Ca3TeO6 (P21/c), (001) surface, ending in O over Ca, from the bulk band edges by r2SCAN -> ionization potential 5.38 eV